Computed values

Within r2SCAN, interstitial O atom in the vicinity of the a-HfO<sub>2</sub>/a-In<sub>3</sub>GaZn<sub>2</sub>O<sub>8</sub> interface (interface 2, 4.3 Å inside the a-In<sub>3</sub>GaZn<sub>2</sub>O<sub>8</sub>, the +2 charge state binding to 2 In and 2 Zn, the -2 state to 3 In and 1 Zn) (remark: one site in one model; shallow levels aren't counted; includes a wider rearrangement of the stack; the defect moves or rebonds away from this site; its depth differs with its charge) is found to have a stable charge state at the VBM of amorphous In<sub>3</sub>GaZn<sub>2</sub>O<sub>8</sub> of 2 e and a stable charge q with the Fermi energy at the amorphous In<sub>3</sub>GaZn<sub>2</sub>O<sub>8</sub> conduction-band edge of -2 e. N on O's site near the interface of amorphous Al2O3 on amorphous In3GaZn2O8 (0.1 Å into the amorphous In3GaZn2O8 from interface 1) was studied in TASK (remark: one site in one model; shallow levels aren't counted; includes a wider rearrangement of the stack; a more oxidized form may be more stable; its depth differs with its charge), where its stable charge state at the VBM of amorphous In<sub>3</sub>GaZn<sub>2</sub>O<sub>8</sub> equals 5 e and its stable charge q with the Fermi energy at the amorphous In<sub>3</sub>GaZn<sub>2</sub>O<sub>8</sub> conduction-band edge equals -1 e.